Compound  Space group  Theory  Result
Au4InGa2  R-3m, No. 166  HSE  theoretical bandgap energy 0.00 eV
MnV2Co4Ga  I4mm, No. 107  GAM  net spin moment 0.99 μB per atom